Computed values

## CrPt8 (space group I4/mmm)
r2SCAN meta-GGA results
V/N: 15.1 Å³/atom

## Zr3GaC2 (space group P63/mmc)
r2SCAN meta-GGA results
bulk modulus K: 155 GPa

## TiTaSbO6 (space group P-31c)
r2SCAN meta-GGA results
average Bader volume of Ti: 6.8 Å³
average Bader volume of Ta: 9.0 Å³
average Bader volume of Sb: 15.6 Å³
average Bader volume of O: 13.4 Å³

## Rb2WCl6 (space group C2/m)
r²SCAN+U+rVV10 results
average Bader volume of Rb: 26.9 Å³
average Bader volume of W: 12.8 Å³
average Bader volume of Cl: 29.6 Å³

## La8Ag (space group I4/mmm)
r2SCAN meta-GGA results
V/N: 34.0 Å³/atom

## CaGaN (space group P4/nmm)
r2SCAN meta-GGA results
colour parameter L*: 64
color coordinate a*: 12
CIELAB b*: 13
chroma (C*ab): 18

## CsBaB3O6 (space group P321)
r2SCAN meta-GGA results
calculated direct band gap: 4.54 eV

## RbTiSe2S (space group P-1)
r²SCAN+SOC results
spin splitting ΔEVB: 0.00 meV
spin-splitting parameter α of the valence band: 0.00 eV Å
CB spin splitting: 0.00 meV
conduction band spin splitting parameter αc: 0.00 eV Å

## Pd6AgAu2 (space group C2/m)
r2SCAN meta-GGA results
bare plasma frequency ωpl: 4.46 eV
r.m.s. Fermi speed: 3.54 ×10⁵ m/s
λ × ρ0: 11.0 ×10⁻¹⁶ Ω m²
ωp,min: 4.00 eV
ωp,max: 4.87 eV
resistivity × MFP along the best axis: 8.26 ×10⁻¹⁶ Ω m²

## Sc2MgMnC (space group P4/mmm)
r2SCAN meta-GGA results
average net Bader charge per Sc atom: 1.39 e
average net Bader charge per Mg atom: -0.06 e
average net Bader charge per Mn atom: -0.57 e
average net Bader charge per C atom: -2.15 e

## Co(NO3)2·2H2O (space group P21/c)
r²SCAN+U+rVV10 results
band-gap shift per unit pressure: -58.1 meV/GPa
calculated change in band gap per unit volumetric strain: 1.60 eV
calculated change in the smallest direct energy gap per unit volumetric strain: 1.41 eV
d(log moment)/d(log volume): 0.01
bulk modulus of elasticity: 27.5 GPa

## Sc2RuSi2 (space group C2/m)
r2SCAN meta-GGA results
mean ε2 over 800–2500 nm (interband only, no Drude term): 31